First-principles data

Task: estimate the r2SCANh result for zinc-blende GeSi (F$\bar{4}$3m).
Answer: formation energy 0.01 eV atom⁻¹